First-principles data

crystal & case & method & remark & result \\
\hline
Sb solute at the Σ13 (510)/[001] symmetrical tilt grain boundary of bcc Mo & Mo substitutional site, 1.3 Å off the boundary plane, 1 solute/0.76 nm² & DFT (r2SCAN) & this method missed its lab check & segregation energy relative to a substitutional site in bulk Mo (negative = favorable segregation) -0.74 eV \\
In at the Mo(110)/TiN(111) coincidence interface with N-terminated TiN & substitutional at the Mo site under greatest compression, 0.98 nm² per solute, 14:13 supercell matching, rotation 0.8°, in-plane strain in TiN of 0.2% and -2.7% & DFT (r2SCAN) & not checked against measurements; an idealized interface, with no sites tried inside the TiN & segregation energy relative to a substitutional site in bulk Mo (negative = favorable segregation) 0.98 eV \\
antimony at the coincidence-lattice interface between the (110) face of Mo and the (0001) face of Ru & replacing the most compressed Mo, coverage one solute atom per 1.05 nm², 15:16 matching of surface cells, rotation 24.7°, Ru strain 3% and 0.9% & DFT (r2SCAN) & not checked against measurements; an idealized interface, with no sites tried inside the Ru & segregation energy relative to a substitutional site in bulk Mo (negative = favorable segregation) -0.40 eV \\
P at the coincidence interface of Mo(110) with two sheets of graphene & substituting on the most compressed Mo site, one solute atom per 1.12 nm², matched at 16:22 surface cells, rotated by 6.2°, graphene strained by -0.1% and -2.6% & r2SCAN+rVV10 & not checked against measurements; an idealized interface, with no sites tried inside the graphene & segregation energy relative to a substitutional site in bulk Mo (negative = favorable segregation) -1.13 eV \\
Sn segregated to the coincidence interface between Mo(110) and N-terminated wurtzite AlN(000-1) & 0.84 nm² of interface per solute atom, surface cell ratio 6:5, relative rotation 19.5°, residual AlN strain 1.4% / -0.6% & DFT (r2SCAN) & not checked against measurements; an idealized interface, with no sites tried inside the AlN & lowest segregation energy, referenced to a substitutional site in bulk Mo (negative values favour segregation) -0.24 eV \\